First-principles data

| formula | space group | system | theory | energy separation of unfilled surface states below the conduction-band bottom [eV] | half the trace of the surface stress tensor (tensile positive) [N/m] |
|---|---|---|---|---|---|
| PdCaF4(112) surface | I4/mcm | top layer F, then 2 F | r²SCAN | 1.19 | 1.4 |